Simulation summary

gaseous MgCpBr (name: bromo(cyclopentadienyl)magnesium) was studied in binary-encounter-Bethe (BEB) theory on Hartree-Fock orbitals with an ωB97M-V threshold (remark: not checked against measurements), where its electron-impact ionization rate coefficient (Maxwellian electrons, kT = 2 eV) equals 7.1e-16 m³/s, its electron-impact ionization rate coefficient (Maxwellian electrons, kT = 3 eV) equals 5e-15 m³/s, its electron-impact ionization rate coefficient (Maxwellian electrons, kT = 5 eV) equals 2.9e-14 m³/s and its electron-impact ionization rate coefficient (Maxwellian electrons, kT = 10 eV) equals 1.3e-13 m³/s. A Si atom (in H8NSi3; bonded to 3 H and N; Si-N 1.70 Å) of reacted trisilylamine (split into H8NSi3 (on Si) and H (on Si)) on clean Si(100)-p(2×2) surface with asymmetric dimers (coverage 0.85 × 10¹⁴ cm⁻²) was studied in PBEsol ΔSCF on r2SCAN+rVV10 geometries (remark: its lab check passed, but had no case like this; other products may be lower), where its core-level Si 2p3/2 binding energy (from the vacuum level of the adsorbate-free surface, calibrated to one measured line) equals 106.41 eV and its core-level Si 2p3/2 binding-energy shift (relative to the substrate's own line) equals 2.07 eV. C interstitial near SiO2 on polar-face 4H-SiC (interface 2, 4H-SiC (000-1) (C face)/amorphous SiO2, d = 2.2 Å into the SiO2, in the +2 charge state bonded to 2 O + 1 Si, in the -2 charge state to 1 O + 2 Si) was studied in HSE06 (remark: one site in one model; shallow levels aren't counted; includes a wider rearrangement of the stack), where its stable charge with the Fermi level at the VBM of 4H-SiC equals 2 e and its stable charge with the Fermi level at the CBM of 4H-SiC equals -1 e. An O atom (bonded to 1 In, 1 Ga and 1 Zn; 2.68 Å from the defect) at an O vacancy (charge +2; the missing O was bonded to 1 In and 2 Ga; nearest metals In at 2.0 Å, Ga at 2.7 Å, Ga at 3.0 Å, Ga at 3.2 Å and Ga at 3.7 Å) in amorphous InGaZnO4 of low density (4.75 g/cm³) was studied in r2SCAN (remark: not checked against measurements; a learned potential made the glass; includes a lasting rearrangement of the glass; without the cell's charged background, about 0.2 eV higher per unit of positive charge; with the core hole its sign may differ), where its initial-state O 1s binding-energy shift (relative to its element's mean in the defect-free film) equals -0.30 eV and its initial-state O 1s binding-energy shift (relative to the same atom without the defect) equals -0.06 eV. Within HSE06 ΔSCF on r2SCAN geometries, interstitial H in 2H-WSe2 (space group P63/mmc) (2H polytype, at the measured lattice, charge +1, atom: Se with 3 W at 2.53 to 2.55 Å, 2.6 Å from the defect) (remark: such values missed their lab check, which had only other elements) is found to have a core-level Se 3d binding-energy shift (relative to the perfect crystal) of 0.47 eV. A Ti-for-Ga substitution in GaN (charge 0, spin 1/2, about Cs symmetry, nucleus: Ti with 4 N at 1.99 to 2.04 Å, part of the defect and with the most spin) was studied in PBEsol on HSE06 geometries (remark: transition-metal guests' couplings missed their lab check; the orbital term is left out, and may be large), where its axial ⁴⁷Ti hyperfine coupling b (A∥ = a + 2b) equals 10.7 MHz. Within rev-vdW-DF2, CHF3/(2×1)-O/Mo(110) with half a monolayer of threefold-site O (undissociated, 0.89 molecules/nm²) (remark: not checked against measurements) is found to have an adsorption energy (negative if bound) of -0.26 eV. Within RPBE//r2SCAN+rVV10, the removal of one surface atom as GaBr3(g) on hydroxylated β-Ga2O3(010), with 5.8 terminal OH and 5.8 bridging OH per nm², after replacing 5.8 OH per nm² by Br (1.37 nm² cell) (remark: not checked against measurements; an upper bound) is found to have a removal energy (at the easiest site found, with any ligands taken from the surface) of 0.72 eV. Within ωB97M-V without VV10//ωB97X-D3(BJ), gaseous SeOF (name: fluorooxoselenium) is found to have a dipole moment of 2.73 D. Within transition-state theory on RPBE, a single Ag adatom on the Co(0001) surface (remark: the same calculation in r2SCAN+rVV10 missed its lab check on barriers; only a scale, as the barrier is under 3 kT) is found to have a rate per path of hopping in the easiest direction (25 °C) of 2.4e+11 s⁻¹, a rate per path of hopping in the easiest direction (100 °C) of 3.2e+11 s⁻¹, a rate per path of hopping in the easiest direction (250 °C) of 4.3e+11 s⁻¹ and a rate per path of hopping in the easiest direction (400 °C) of 5.2e+11 s⁻¹. an antiparallel two-layer stack with ZrSe2 below, HfSe2 above and atomic planes ordered AbC AcB from the bottom up (sites labeled bottom to top, uppercase for anions and lowercase for cations, strained to the same lattice parameter) was studied in rev-vdW-DF2 (remark: not checked against measurements), where its valence band maximum relative to the vacuum above equals -5.588 eV and its conduction band minimum relative to the vacuum above equals -5.242 eV. Within scalar-relativistic Hartree-Fock, a neutral Ag atom interacting with a neutral Te atom in vacuum (lowest potential curve found, separated-atom asymptote set to zero) (remark: not checked against measurements) is found to have an interaction energy (2.4 Å apart) of -0.604 eV. Within r2SCAN, ScZn12 (space group I4/mmm) (r2SCAN lattice parameters and atomic positions) is found to have a mean Fermi velocity of 10.5 ×10⁵ m/s. a free-standing (001) film of 6 cation layers cut from tetragonal (P42/nmc) ZrO2 (indexed on a 3.6 × 3.6 × 5.2 Å cell, with 2 HF taken up on each face per 26 Å² cell) was studied in r2SCAN+rVV10 (remark: not checked against measurements; it may have no barrier to the lower form; only metastable), where its change from the bulk in the spacing between cation layers 1 and 2 (counted from the surface, mean of both faces) equals 7.1 %, its change from the bulk in the spacing between cation layers 2 and 3 (counted from the surface, mean of both faces) equals -1.2 % and its change from the bulk in the spacing between cation layers 3 and 4 (counted from the surface, mean of both faces) equals -0.8 %. The initial uptake of TiCl4 after the inhibitor acetic acid (100 Pa; a full layer wherever it stays) on bare TiN(100) versus amorphous SiO2 with 4.1 OH per nm² (precursor at 10 Pa) was studied in transition-state theory on rev-vdW-DF2//r2SCAN+rVV10 (no better than guessing on published processes) (remark: this method missed its lab check on sticking probabilities; first steps on ideal surfaces, not a film's selectivity; one patch of a glass that a learned potential made; the limits are for a further step that takes 1 s or no time; the slab has a lower form; this approach missed its lab check on selectivity; uptake on TiN(100) is rough), where its lower limit of log10 of the uptake rate on TiN(100) over that on SiO2 (150 °C) equals -4.2 and its upper limit of log10 of the uptake rate on TiN(100) over that on SiO2 (150 °C) equals 6.8. PtPb (space group P6_3/mmc) was studied in PBEsol + Boltzmann transport (remark: the same calculation in r2SCAN missed its lab check), where its electron mean free path at 295 K, as ρλ over the phonon-limited resistivity (along a) equals 6.53 nm, its electron mean free path at 295 K, as ρλ over the phonon-limited resistivity (along c) equals 5.46 nm, its current-weighted electron mean free path at 295 K (along a) equals 7.40 nm and its current-weighted electron mean free path at 295 K (along c) equals 6.88 nm. HF-mediated Si–N bond scission in aqueous solution at a Si(NH2)-NH vertex of the Si4(NH)6 cage (silicon nitride cluster model, H on the other vertices) (plus 3 explicit H2O, etchant conc. 1 M, proceeding associatively on a path other than the lowest found) was studied in PBE0-D3(BJ)/SMD//B3LYP-D4 (remark: this method missed its lab check; ωB97M-V's Si-N barriers are far below those from measured etch rates), where its Gibbs energy barrier at 25 °C (largest rise from the reactants or any minimum reached first) equals 14.9 kJ/mol. Within PBEsol on r2SCAN geometries, the inclusion of four hexagonally stacked layers on (111) in BN (space group F-43m) (both faces together) (remark: not checked against measurements) is found to have a fault energy of 377 mJ/m². the hydrolytic scission of the Si–O linkage of SiF3-OSi(NH2)3, a molecular model of silicon oxynitride, facilitated by H3PO4 in aqueous medium (1 M etchant, 3 more waters treated explicitly, associative channel) was studied in LC-ωPBE-D3(BJ)/SMD//B3LYP-D4 (remark: this method missed its lab check), where its Gibbs energy of the reactant complex relative to the separated reactants (25 °C) equals 1.8 kJ/mol, its Gibbs energy of the first intermediate relative to the separated reactants (adduct, 25 °C) equals -17.3 kJ/mol, its Gibbs energy of the second transition state relative to the separated reactants (Si-O forms, 25 °C) equals -2.3 kJ/mol, its Gibbs energy of the second intermediate relative to the separated reactants (adduct, 25 °C) equals -34.0 kJ/mol, its Gibbs energy of the third intermediate relative to the separated reactants (adduct, 25 °C) equals -34.4 kJ/mol and its Gibbs energy of the fourth intermediate relative to the separated reactants (adduct, 25 °C) equals -9.4 kJ/mol. An oxygen divacancy in θ-Al2O3 (most favourable atomic arrangement for each defect charge) was studied in HSE06 (remark: not checked against measurements), where its relaxation volume (charge +2, Fermi level at the valence band top) equals 1.7 Å³, its relaxation volume (charge +2, Fermi level at the conduction band bottom) equals 16.2 Å³, its slope of the formation energy with tensile biaxial strain in the (001) plane (charge +2, Fermi level at the valence band top) equals 32 meV/% and its slope of the formation energy with tensile strain under uniaxial stress along [100] (charge +2, Fermi level at the valence band top) equals -10 meV/%. Within ωB97X-D3(BJ), the gas-phase reaction Si(CH3)3(N(CH3)2) + cyclo[NHSiH2NHSiH2] → Si(CH3)3(NHSiH2NHSiH2N(CH3)2) (second reactant: a molecular model of a silazane ring of two Si; surface modeled: silicon nitride) (remark: a structure keeps a stray imaginary mode) is found to have a Si-N distance (reacting bond in the second reactant) of 1.73 Å, a Si-N Mayer bond order (reacting bond in the second reactant) of 1.05 and a Hirshfeld charge on the Si at the reaction site in the second reactant of 0.42 e. the aqueous conversion of [Ti(SO3)(OH)2(H2O)2] (distorted octahedral, singlet, ligand bound by 2 O) to [Ti(SO3)(OH)2(H2O)3] (octahedral, singlet, ligand bound by 1 O) (balanced by liquid water; ligand, in any protonation state: sulfite) was studied in r2SCAN-D4/SMD//B3LYP-D4 with no outer waters (remark: not checked against measurements), where its standard Gibbs energy change at 25 °C equals 19.4 kJ/mol. Within r2SCAN + Landauer transport, Co at the grain boundary of a Σ7 (321)[-111] symmetric tilt bicrystal of bcc W (taking the place of tungsten atoms, 2.66 solute atoms per square nanometre) (remark: this method missed its lab check on pure metals' clean boundaries; the functionals differ widely on the added resistance; what a magnetic solute adds depends strongly on the functional; the functionals differ on the solute's moment; may not be converged) is found to have a specific resistance added to the clean boundary's of 0.060 fΩ m², a specific resistance of 1.23 fΩ m², a mean electron reflection probability of 50.5 % and a Landauer conductance per area of 0.4104 ×10¹⁵ S/m². LiRhAl2 (space group Fm-3m) (r2SCAN lattice parameters and atomic positions) was studied in LAK, where its ballistic conductance per area (across the (001) plane) equals 0.897 ×10¹⁵ S/m², its ballistic conductance per area (across the (110) plane) equals 0.885 ×10¹⁵ S/m² and its ballistic conductance per area (across the (111) plane) equals 0.899 ×10¹⁵ S/m². Within ωB97X-D3(BJ), the protolytic ligand substitution of Al(CH3)3(g) with CH3CH(CH3)OH(g) that produces Al(CH3CH(CH3)O)(CH3)2(g) and releases CH4(g) is found to have an activation entropy at 298 K and 1 bar (from separated reactants, singlet path) of -179.3 J/(mol K) and a zero-point contribution to the activation enthalpy (from separated reactants, singlet path) of -2.4 kJ/mol. Within transition-state theory on r2SCAN+rVV10, the reaction WF6 → WF5* + F* (opening one of the surface's Si-N bonds) on amorphous Si3N4 with 4.3 NH2 and 4.3 NH per 100 Å² of surface (1.16 nm² surface unit cell, gas-phase pressure of 10 Pa) (remark: this method missed its lab check on sticking probabilities; a higher saddle may lie on the way; an unconfirmed saddle; its edge-sharing tetrahedra may be unusually reactive; one patch of a glass that a learned potential made; the adsorbed molecule has a nearly broken bond; the slab has a lower form; with estimated vibrations) is found to have a Arrhenius activation energy of the reaction from the adsorbed state (250 °C) of 0.82 eV, a log10 of the prefactor of the reaction from the adsorbed state in s⁻¹ (250 °C) of 15.9, a log10 of the rate constant of the reaction from the adsorbed state in s⁻¹ (250 °C) of 8.0 and a log10 of the forward rate per site in s⁻¹, ignoring the reverse reaction (250 °C) of 4.1. Within RPBE//rev-vdW-DF2, Sc(C2H5)Br2* → Sc(C2H4)Br2* + H* on Al/Sc-terminated Al3Sc(111) (remark: the barrier may be too low, as DFT didn't follow the whole path) is found to have an activation barrier from the adsorbed reactant of 0.80 eV. Within HSE06 ΔSCF on r2SCAN+rVV10 geometries, a surface O atom (bonded to Si, and to Si of the adsorbate; 0.1 Å above the adsorbate-free surface's top heavy atom) beside the adsorbed product of the step O-SiH2(NEt2)* + H → O-SiH(NEt2)* + H2 (earlier: SiH2(NEt2)2 binds at O-H and loses NEt2 as HNEt2) on silanol-terminated SiO2 (α-cristobalite, (101) face) with 4.9 single ≡Si–OH sites per nm² (coverage 0.61 × 10¹⁴ cm⁻²) (remark: its lab check passed, but had no case like this; the product may have lower forms) is found to have a core-level O 1s binding energy (from the vacuum level of the adsorbate-free surface, calibrated to one measured line) of 537.75 eV and a core-level O 1s binding-energy shift (relative to the substrate's own line) of -0.20 eV. YOsB4 (space group Pbam) (crystal structure from r2SCAN, cell edges c, a, b in order of increasing length) was studied in LAK + Boltzmann transport with a constant relaxation time (remark: the same calculation in r2SCAN missed its lab check on Hall coefficients for a constant mean free path), where its ordinary weak-field Hall coefficient at 295 K (negative if electron-like) (field along a) equals -4.70 ×10⁻¹⁰ m³/C, its ordinary weak-field Hall coefficient at 295 K (negative if electron-like) (field along b) equals -6.07 ×10⁻¹⁰ m³/C, its ordinary weak-field Hall coefficient at 295 K (negative if electron-like) (field along c) equals -11.7 ×10⁻¹⁰ m³/C and its ordinary weak-field Hall coefficient at 295 K (negative if electron-like) (averaged over directions) equals -7.50 ×10⁻¹⁰ m³/C. Within optB88-vdW//rev-vdW-DF2, Br* + Si3H8* → HBr* + SiH3SiH2SiH2* on Si-terminated C54-structured TiSi2(111) (remark: the same calculation in rev-vdW-DF2 missed its lab check) is found to have an activation barrier from the separately adsorbed reactants of 1.16 eV. Within PBE0-D3(BJ) on r2SCAN+rVV10 geometries, the reaction Si-C + NH3 → Si-NH2 + H-C of one molecule with one Si-C bond in hydrogenated amorphous silicon carbon nitride (SiCN:H) with 21 at.% H (model composition Si46N32C26H28) (attack at Si bearing 1 H and 3 C, at one 1.96 Å bond selected for a low-energy TS, leaving C attached to 4 Si with its other bonds at 87°, 99° and 117° to this one) (remark: not checked against measurements; the glass is a bond-switching model; this glass's gap and easiest reactions may be those of defects) is found to have an energy of the molecule beside the bond before it reacts (relative to the free gas and the empty glass) of -0.36 eV. Within harmonic transition-state theory on rev-vdW-DF2, the reaction Ru(Me-amd)(CO)* → Ru(CO)* + Me-amd* on Ru(10-11) (Me-amd: N,N'-dimethylacetamidinate) (remark: this method missed its lab check on barriers; close to its periodic image, so may depend on the cell's size) is found to have a log10 of the forward rate constant in s⁻¹ (200 °C) of 9.4, a log10 of the forward rate constant in s⁻¹ (300 °C) of 10.4 and a log10 of the forward rate constant in s⁻¹ (400 °C) of 11.0.